| Crystal | Symmetry | Method | Result |
|---|---|---|---|
| ZrTa(PO4)3 | R3c | r2SCAN meta-GGA | 4d orbital population per Zr atom (occupied states) 1.7; Zr 4d-band center vs. VBM (occupied states) -3.84 eV; 5d orbital population per Ta atom (occupied states) 2.3; Ta 5d-band center vs. VBM (occupied states) -4.64 eV; 3p orbital population per P atom (occupied states) 1.0; P 3p-band center vs. VBM (occupied states) -5.12 eV |
| Mo$_{2}$Rh$_{9}$Ir | P$\bar{1}$, triclinic | r2SCAN meta-GGA | density of states at the Fermi level 0.96 per eV per atom |
| LaIn2Ge2 | P-3m1 | r2SCAN meta-GGA | reflectivity at 450 nm 52 %; reflectivity at 550 nm 55 %; reflectivity at 633 nm 52 %; reflectivity at 650 nm 53 % |
| Rb$_{3}$BiNp$_{2}$Te$_{6}$ | C2/m, monoclinic | r2SCAN+rVV10 | hole eff. mass (b direction) 6.3 m0; m$_{h}$* (∥ a) 12 m0; hole effective mass m$_{h}$* normal to the (001) plane 34 m0 |